Calculated properties

Compound	Symmetry	System	Method	Remark	Result
Rh2PdCu9	P4/mmm	Ni substituting for Cu (site 3 of 4), 1 in 36	HSE06	doubtful: it includes the strain energy of another functional's geometry	ΔE_sub 0.38 eV
AlIn3As4	P3m1	neutral antisite In on the Al sublattice (In(Al)), 32-atom host supercell, chemical potentials taken from the elemental phases	PBEsol	-	E_form 0.33 eV
Mo2Ba4S5O3	C2/m	-	SOGGA	doubtful: it includes the strain energy of another functional's geometry	formation energy per atom -1.84 eV/atom
B2AsP	Pmc2_1	-	HSE06	-	ΔH_mix relative to BP (P63mc) and BAs (P63mc) 8.721 meV/atom